First-principles data

When the V_O + 2H defect close to the orthorhombic HfO2(100)/amorphous SiO2 interface (d = 0.3 Å from interface 1, in the o-HfO2 region) is calculated with HISS (remark: one site in one model; a metastable level in HSE06; the passivant doesn't stay bonded at the defect; includes a wider rearrangement of the stack; its depth differs with its charge; the same calculation in HSE06 missed its lab check), the defect charge transition energy (+4/+3) above the valence band edge of orthorhombic HfO2 is 4.87 eV and the defect charge transition energy (+3/+2) above the valence band edge of orthorhombic HfO2 is 2.22 eV.